DFT results

Q: What does PET-OMat-S (machine-learned potential) give for Al1 Ba6 In2 Sn3 [Cm, no. 8]?
A: The shear modulus (Hill average) is 6.82 GPa, the Young's modulus (Hill average) is 17.78 GPa, the highest zone-centre vibration of the computed cell is 236.0 cm⁻¹, the energy of mixing from Ba2SnAl and Ba2SnIn in the R3m structure is 1.345 meV/atom, the Poisson's ratio (Hill average) is 0.303 and the longitudinal speed of sound in a polycrystal is 2.359 km/s.

Task: estimate the HSE06 hybrid DFT result for a neutral Se vacancy (Vac_{Se}) (next to 2 Mo and 1 Pt) in a sheet of Mo1 Pt1 Se6 V1 (27-atom cell, chemical potentials of the pure elements) (remark: doubtful: it includes the strain energy of another functional's geometry).
Answer: defect formation energy 1.40 eV

Q: What does rVV10 give for a neutral In-on-Sc antisite (site 2 of 2) in ScInAl2N4 [P3m1] (48-atom cell, from the pure elements) (remark: doubtful: it includes the strain energy of another functional's geometry)?
A: The defect formation energy is 3.80 eV.

Q: What does HISS give for Co1 Si1 Ti1 [P31m, no. 157]?
A: The density of states within about 0.4 eV of the Fermi level is 0.288 states/eV per atom.

Task: estimate the r2SCAN meta-GGA result for the (100) surface of Lu2TlF7 [Cmmm] (6.9 Å film).
Answer: electron affinity 2.28 eV

Task: estimate the rVV10 result for a neutral native O interstitial (O_{i}) in Bi1 O6 Ru2 Sc1 [R3, no. 146] (30-atom simulation cell) (remark: doubtful: the average over energy may be far from the value at the Fermi level itself, and can even change the other way).
Answer: density of states within about 0.4 eV of the Fermi level 0.634 states/eV per atom

Q: What does DFT (PBEsol) give for substitutional Se on the As site (Se_{As}) (next to 1 Al and 3 Ga) in Al4 As3 Ga2 N3 [P3m1, no. 156] (1/9 substitution)?
A: The substitution energy is -0.07 eV.

Q: What does DFT (PBEsol) give for a film with its surfaces parallel to the (100) planes of Fe4 Ge2 Y1 (approximately 7 Å thick)?
A: The net moment is 0.65 μB per atom.